DFT results

According to PET-OMAD-S (machine-learned potential), GeSi5W3 (space group Cm, no. 8) (+3% uniaxial strain along [010]) has an energy relative to the unstrained cell of 14.63 meV/atom and a uniaxial stress, positive in tension of 11.19 GPa.

According to r²SCAN, C4GeNb2Si3 (space group R3m, no. 160) has a density of states within about 0.2 eV of the Fermi level of 0.476 states/eV per atom.

According to GGA-PBE, Cr2Fe2V2Si5 (space group Ibam) has a net moment of 0.27 μB/atom.

At the GGA-PBEsol level, Cd4O8SiSn (space group C2/m, no. 12) (remark: doubtful) shows a hole mass (harmonic mean over directions) of 1.643 m_e.

At the WC level, BaHfO6SrZr (space group F-43m, no. 216) shows a theoretical band gap of 3.35 eV.

At the r²SCAN level, HfNb3Al2C2 (hafnium niobium aluminum carbide) (space group P3m1, no. 156) shows a theoretical band gap of 0.00 eV.

At the HSE06@PBE level, ordered AlP0.5As0.5 (space group R3m, no. 160) shows a theoretical band gap of 2.05 eV.

According to PBE+D3, ordered Sn0.25Ge0.75O2 (space group Immm, no. 71) (+1.2% uniaxial strain along [010]) has a theoretical smallest direct gap of 0.919 eV.